Calculated properties

1. Sc2HfTiOs4 intermetallic (I4/mmm): r2SCAN B_0 214 GPa
2. RbV12S4 (rubidium vanadium sulfide) (Cmmm): r2SCAN crystallographic density D_x 4.96 g/cm3, cohesion energy 4.62 eV/atom, N(E_F) 0.846 per eV per atom
3. NaNbO3 (R3c): HSE06 computed bandgap energy 4.30 eV; vs experiment: NaNbO3 (Pbcm): band gap 3.26 eV
4. La3GaN (Pm-3m): r2SCAN+rVV10 G 46 GPa, E-modulus 113 GPa
5. BaRb2SiO4 (C2/m): LDA V/N 17.9 Å3/atom
6. Ti17Ru31Ge16 (titanium ruthenium germanide) (I-43m), neutral Ti vacancy: r2SCAN net moment change per monovacancy (ΔM_vac) 1.78 Bohr magnetons
7. Ni2PtSi6 (Immm): r2SCAN enthalpy of formation -0.36 eV/atom
8. YGaF6 (yttrium gallium fluoride) (R-3): r2SCAN+rVV10 computed bandgap energy 7.75 eV
9. Ag3VO4 (silver vanadium oxide) (C2/c): HSE06 computed bandgap energy 2.05 eV
10. Ni2CuZn4 intermetallic (I4/mmm): r2SCAN net spin moment 0.04 Bohr magnetons per atom
11. HfBaNaSbO6 (P42/nnm): HSE06 computed smallest direct gap 5.34 eV, crystallographic density D_x 6.95 g/cm3, energy relative to the most stable decomposition products 24 meV per atom
12. Ru2Se3S (P21), H interstitial: the study of a defect (r2SCAN+rVV10, against HSE06's band edges) defect formation energy at mid-gap under the most favorable growth conditions 1.12 eV, E_f(H_i⁺, E_F = E_VBM) 0.48 eV